r2SCAN meta-GGA predicts that orthorhombic Ga$_{2}$GeO$_{5}$ (Pnma) has an E$_{ST}$ (hole) of 1.142 eV and a self-trapped hole level depth of 2.63 eV.